DFT results

rock-salt RbH in Fm-3m by an independent-particle absorption spectrum (r²SCAN, shifted to HSE06's gap) → computed absorption onset offset E_onset − Eg 0.00 eV, birefringence at a wavelength of 589 nm 0.000, 589 nm refractive index 1.65
LiPdCrO4 in P4_122, gap: HSE06, wavelength: 589, thickness: 200 by an independent-particle absorption spectrum (r²SCAN+U, shifted to HSE06's gap) → computed absorption onset offset E_onset − Eg 0.15 eV, 589 nm refractive index 2.57, birefringence at a wavelength of 589 nm 0.054
α-GaN by an independent-particle absorption spectrum (r²SCAN, shifted to HSE06's gap) → computed absorption onset offset E_onset − Eg 0.02 eV, birefringence at a wavelength of 589 nm 0.028, 589 nm refractive index 2.29; vs lab value: refractive index 2.4 (hexagonal)
YTa2O5N in Pc, gap: HSE06, wavelength: 589, thickness: 500 by an independent-particle absorption spectrum (r²SCAN, shifted to HSE06's gap) → computed absorption onset offset E_onset − Eg 0.03 eV, 589 nm refractive index 2.32, birefringence at a wavelength of 589 nm 0.012
Lu2Cu4O5 in P2_1/m by an independent-particle absorption spectrum (r²SCAN, shifted to HSE06's gap) → computed absorption onset offset E_onset − Eg 0.75 eV, birefringence at a wavelength of 589 nm 0.071, 589 nm refractive index 2.36
GaN3 in P-43m by an independent-particle absorption spectrum (r²SCAN, shifted to HSE06's gap) → computed absorption onset offset E_onset − Eg 0.01 eV, birefringence at a wavelength of 589 nm 0.000, 589 nm refractive index 1.32
HgZn4Te5 in R3m by an independent-particle absorption spectrum (r²SCAN, shifted to HSE06+D3's gap) → computed absorption onset offset E_onset − Eg 0.10 eV
MoO3 in R3c, gap: G0W0, wavelength: 193, thickness: 500 by an independent-particle absorption spectrum (r²SCAN+U, shifted to G0W0's gap) → computed absorption onset offset E_onset − Eg 0.15 eV, 193 nm refractive index 1.62, birefringence at a wavelength of 193 nm 0.737; vs lab value: MoO3 (Pnma): refractive index 2.3